MnCo (space group #123) was studied in PBEsol+DMFT, where its largest long-lived d-shell local moment in the paramagnetic state equals 1.017 μ_B, its maximum short-time (τ = 0) d-shell moment equals 2.261 μ_B and its effective mass enhancement equals 2.101.